## Ca8PtIn2 in C2/m, (001) surface, 6.7 Å film
r²SCAN+SOC results
work function: 3.06 eV

## Ru₃B in Cmcm, (110) surface plane, t_film = 5.3 Å
PBEsol results
work function: 4.51 eV

## Pt₈Pd, (110)-oriented film, approximately 12 Å thick, {100} in cubic notation, with nickel replacing the outermost platinum
HSE12s results
remark: doubtful
work function: 3.47 eV

## SrPdAl₃ in I4mm, (100) surface plane, t_film = 8.7 Å
mBEEF results
work function: 3.84 eV

## Ag₄SnSe₅ in I4/m, (001) surface plane, t_film = 8.2 Å
LDA results
work function: 5.15 eV

## TaAuAg in P4/nmm, (110) surface plane, t_film = 6.0 Å
HISS results
remark: doubtful
work function: 4.51 eV

## Pd₂SnSe₃ in P3̄m1, (0001) surface plane, t_film = 15.0 Å
PBEsol results
work function: 4.64 eV

## MoNi2 in I4/mmm, (001) surface, 5.4 Å film
PBEsol results
work function: 4.19 eV

## La₄ZnAl₂ in R3̄m, (101̄1) surface plane, t_film = 13.4 Å
r²SCAN+SOC results
work function: 2.96 eV

## InAl2C in P63/mmc, (10-10) surface, 13.5 Å film
HSE06 results
work function: 3.54 eV

## ScNiC2, (100) film, about 8 Å thick
LDA results
work function: 4.03 eV

## PtPdNi₂, (112̄0)-oriented film, roughly 8 Å in thickness, outermost Pd sites occupied by Zn
optB88-vdW results
work function: 4.62 eV